{"formula": "Fe₂O(O₂)₂", "sg": "Imm2", "xc": "r2SCAN+U", "total magnetic moment per atom [μB per atom]": 0.0}
{"formula": "LiV2Mo4N8", "sg": "Cmcm", "xc": "GGA-PBEsol", "total magnetic moment per atom [μB per atom]": 0.0}
{"formula": "natrotantite (Na₂Ta₄O₁₁)", "xc": "r2SCANh", "total magnetic moment per atom [μB per atom]": 0.0}
{"formula": "WMn₂B₄", "sg": "Imm2", "xc": "r²SCAN", "total magnetic moment per atom [μB per atom]": 0.8}
{"formula": "FePtSi₂", "sg": "P2₁/c", "xc": "r²SCAN", "total magnetic moment per atom [μB per atom]": 0.0}
{"formula": "LiAlCr₄S₈", "sg": "F-43m", "xc": "r²SCAN", "total magnetic moment per atom [μB per atom]": 0.0}
{"formula": "Zr₃MoN₅", "sg": "P6₃/mcm", "xc": "r²SCAN", "remark": "the magnetic order is undecided", "total magnetic moment per atom [μB per atom]": 0.0}
{"formula": "BaTiAs₂", "sg": "P4/nmm", "xc": "r²SCAN", "total magnetic moment per atom [μB per atom]": 0.0}
{"formula": "Lu₂NiO₅", "sg": "P2₁2₁2₁", "xc": "r2SCAN+U", "total magnetic moment per atom [μB per atom]": 0.0}
{"formula": "Ca₃Hf₂O₇", "sg": "Cmc2₁", "xc": "r²SCAN", "total magnetic moment per atom [μB per atom]": 0.0}
{"formula": "Y₂Mn₃Ni", "sg": "R-3m", "xc": "LDA", "total magnetic moment per atom [μB per atom]": 0.0}
{"formula": "wurtzite-derived Mg₂SbN₃", "xc": "r²SCAN", "total magnetic moment per atom [μB per atom]": 0.0}
{"formula": "TiPtCu₂", "sg": "Pmm2", "xc": "r²SCAN", "total magnetic moment per atom [μB per atom]": 0.0}
{"formula": "HfSnO₄", "sg": "Pca2₁", "xc": "r2SCAN+rVV10", "total magnetic moment per atom [μB per atom]": 0.0}
{"formula": "Pt₂GaSe₅F", "sg": "Pmm2", "xc": "r2SCAN+rVV10", "total magnetic moment per atom [μB per atom]": 0.0}
{"formula": "Sc₂SnO₅", "sg": "Cmcm", "xc": "r2SCAN+rVV10", "total magnetic moment per atom [μB per atom]": 0.0}
{"formula": "2H-YCuO2", "sg": "P63/mmc", "xc": "r2SCAN+U", "total magnetic moment per atom [μB per atom]": 0.0}
{"formula": "Sc6Ir2B", "sg": "P21/c", "xc": "r²SCAN", "total magnetic moment per atom [μB per atom]": 0.0}
{"formula": "FeVO₃", "sg": "R-3", "xc": "HSE", "total magnetic moment per atom [μB per atom]": 0.6, "observed": "FeVO3 (phase not stated): saturation moment per atom = 0.03 μB (4.2 K, at 11 kG, weak net moment, vibrating coil magnetometer)"}
{"formula": "BaSnMoO₆", "sg": "P4₂/mmc", "xc": "r²SCAN", "total magnetic moment per atom [μB per atom]": 0.0}
{"formula": "Sn₂BiF", "sg": "P2₁/m", "xc": "r2SCAN+rVV10", "total magnetic moment per atom [μB per atom]": 0.0}
{"formula": "Ca₂HfNb₄O₉", "sg": "P4/mmm", "xc": "r²SCAN", "total magnetic moment per atom [μB per atom]": 0.0}
{"formula": "nitronium nitrate (dinitrogen pentoxide)", "sg": "P6₃/mmc", "xc": "r2SCAN+rVV10", "total magnetic moment per atom [μB per atom]": 0.0}
{"formula": "MnFeSi₅", "sg": "Imma", "xc": "r²SCAN", "total magnetic moment per atom [μB per atom]": 0.0}